Simulation summary

- F-covered amorphous HfO2 (6.7 F atoms/nm²), reaction Hf* + F* + C2H6(g) → Hf(C2H5)* + HF(g) at a top Hf atom (originally bonded to 5 F and 1 O), 1.19 nm² cell: HSE06-D3(BJ)//r²SCAN+rVV10 (remark: not checked against measurements; one patch of a glass that a learned potential made; the surface is metastable, as it has a lower form) reaction energy of the ligand's uptake 2.20 eV
- α-AlF3(01-12) at its fivefold site, reaction Al* + PMe3(g) → Al(PMe3)* at a top Al atom (originally bonded to 5 F), 1.92 nm² cell: r²SCAN+rVV10 (remark: not checked against measurements) reaction energy of the ligand's uptake -2.17 eV
- adsorbate-free m-HfO2(-111), reaction Hf(acac)* + Hacac(g) → Hf(acac)2* + H* (on O) at a top Hf atom (originally bonded to 6 O), 1.31 nm² cell: rev-vdW-DF2//r²SCAN+rVV10 (remark: not checked against measurements; a state may be metastable; crowded by its periodic images) reaction energy of the ligand's uptake -1.90 eV
- (100) surface of β-ZrF4 with one ZrF4 unit added, reaction Zr(C2H5)* + F* + C2H6(g) → Zr(C2H5)2* + HF(g) at the added Zr atom (originally bonded to 6 F), 1.54 nm² cell: rev-vdW-DF2//r²SCAN+rVV10 (remark: not checked against measurements) reaction energy of the ligand's uptake 2.28 eV
- amorphous Al2O3 with 7.2 F per nm², reaction Al(C2H5)2* + F* + Zn(C2H5)2(g) → Al(C2H5)3* + ZnF(C2H5)(g) at a top Al atom (originally bonded to 2 O and 2 F), 1.11 nm² cell: rev-vdW-DF2//r²SCAN+rVV10 (remark: not checked against measurements; a state may be metastable; one patch of a glass that a learned potential made; the surface is metastable, as it has a lower form) reaction energy of the ligand's uptake 2.07 eV